| Crystal | Space group | System | Method | Single stable charge state of the dopant [e] |
|---|---|---|---|---|
| Al8SbAs7 | F-43m | Gd dopant on an Al site, an ordered alloy, on the 16e site with 4 As neighbours at a mean 2.48 Å | DD-RSH-CAM | 0.00 |